formula, space group, case, method, result
ordered Cs0.5Rb0.5Br0.5I0.5, P4/mmm, -, r²SCAN, lattice constant a 5.287 Å; lattice constant c 7.328 Å
AgCu2PS4, Pmn21, "cobalt-on-silver substitution, sublattice concentration 1/4", r²SCAN, lattice constant a 7.579 Å; cell length b 6.258 Å; lattice constant c 6.116 Å; average distance from the impurity site to the 4 nearest atoms 2.321 Å; atomic volume change ΔΩ/Ω_0 -1.806 %
KTlTe2, I4/mcm, "lead-on-thallium substitution, sublattice concentration 1/8", r²SCAN, lattice constant a 8.736 Å; lattice constant c 7.491 Å; average distance from the impurity site to the 4 nearest atoms 2.996 Å; atomic volume change ΔΩ/Ω_0 -0.194 %
BaSrBiF2, I4mm, -, PBEsol, lattice constant a 4.127 Å; lattice constant c 14.79 Å; theoretical density 6.221 g/cc; average nearest-neighbour interatomic distance 2.724 Å; minimum interatomic distance 2.456 Å
TiNb2Ga2, P4/mbm, "zirconium-on-titanium substitution, sublattice concentration 1/6", r²SCAN, lattice constant a 6.910 Å; lattice constant c 3.512 Å; average distance from the impurity site to the 4 nearest atoms 2.767 Å; atomic volume change ΔΩ/Ω_0 1.078 %
ordered GaSe0.5S0.5, R3m, "chlorine-on-selenium substitution, sublattice concentration 1/7", r²SCAN+D3(BJ), lattice constant a 3.655 Å; lattice constant c 23.57 Å; average distance from the impurity site to the 3 nearest atoms 2.516 Å; atomic volume change ΔΩ/Ω_0 -0.953 %
TiNi3Ge2, P63/mmc, "silicon-on-germanium substitution, sublattice concentration 1/12", r²SCAN, lattice constant a 3.995 Å; lattice constant c 10.85 Å; average distance from the impurity site to the 10 nearest atoms 2.523 Å; atomic volume change ΔΩ/Ω_0 -0.499 %
MnSeF, P3m1, -, r²SCAN+rVV10, lattice constant a 3.376 Å; lattice constant c 5.303 Å; theoretical density 4.852 g/cc; average nearest-neighbour interatomic distance 2.275 Å; mean interlayer d-spacing 5.303 Å